Crystal; System; Theory; Remark; Bader charge of Si (ground state) [e]; Bader charge of Si (with the core hole, counting its charge) [e]
dried amorphous SiO2 surface with strained, exposed Si and a free OH density of 1.4 nm⁻²; "surface Si atom (bonded to 3 O, and to Co of the adsorbate; 1.1 Å below the adsorbate-free surface's top heavy atom) beside reacted CoCp(CO)2 (inserted into a surface Si-O bond), adsorption density 0.69 nm⁻²"; r2SCAN on r2SCAN+rVV10 geometries; "one small patch, and a learned potential made the glass; the surface is metastable, as it has a lower form; other products may be lower"; 2.67; 2.44